At the HSE06 on r2SCAN geometries level, an O atom (bonded to 2 In and 2 Ga; 3.44 Å from the defect) at an O vacancy holding one H (charge -1; as H on metal; the missing O was bonded to 2 In and 1 Ga; nearest metals In at 1.4 Å, In at 1.9 Å, Ga at 2.2 Å, In at 3.4 Å and In at 3.4 Å) in amorphous ternary oxide containing indium and gallium in a mole ratio of 2 to 1 (remark: such values missed their lab check; a learned potential made the glass; metals trap two of the electrons, and in HSE06 such forms are almost never as stable as charge +1) shows a quadrupole coupling C_Q of ¹⁷O of 1.57 MHz.

At the B3LYP-D4/C-PCM with no outer waters level, [Cu(C3H4N2)2]+ in water (linear, singlet, ligand bound by 2 ring N, protonated at ring N ×2; ligand, in any protonation state: imidazole) shows a bond length from Cu to the ligand's ring N of 1.889 Å.